{"formula": "GaLiLa", "sg": "P63/mmc", "xc": "DFT (r2SCAN)", "calculated band gap [eV]": 0.00}
{"formula": "B2CSe", "sg": "I-42d", "case": "in the unit cell of B2CS", "xc": "DD-RSH-CAM", "calculated band gap [eV]": 1.58}
{"formula": "Zr2STe3", "sg": "Pm", "case": "in the unit cell of Ti2STe3", "xc": "rev-vdW-DF2", "calculated band gap [eV]": 0.00}
{"formula": "CuInTe2", "sg": "I-42d", "xc": "r2SCAN0", "calculated band gap [eV]": 1.84, "measured": "band gap = 0.98 eV (chalcopyrite)"}
{"formula": "Sb6TeSe3", "sg": "Pm", "case": "+3.6% biaxial strain in the (100) plane", "xc": "hybrid DFT (HSE06)", "calculated band gap [eV]": 0.00}
{"formula": "Al5CuCo", "sg": "R3m", "xc": "DFT-PBEsol", "calculated band gap [eV]": 0.00}
{"formula": "AlIn3P3As", "sg": "Pm", "xc": "hybrid DFT (HSE06)", "calculated band gap [eV]": 1.43}
{"formula": "BiCu2LaS4", "sg": "P2/m", "xc": "DFT-PBEsol", "calculated band gap [eV]": 0.20}
{"formula": "Hg2ZnSSe2", "sg": "P3m1", "xc": "r2SCAN+D3(BJ)", "calculated band gap [eV]": 0.00}
{"formula": "BaSrNi2Rh4In8", "sg": "P2/m", "case": "on the lattice of BaSrIr2Rh4In8", "xc": "DFT (r2SCAN)", "calculated band gap [eV]": 0.00}
{"formula": "copper(II) hexafluorozirconate", "sg": "P-1", "xc": "PBE0-1/3", "calculated band gap [eV]": 7.02}
{"formula": "In2Au3Co", "sg": "Cm", "xc": "DFT (LDA)", "calculated band gap [eV]": 0.00}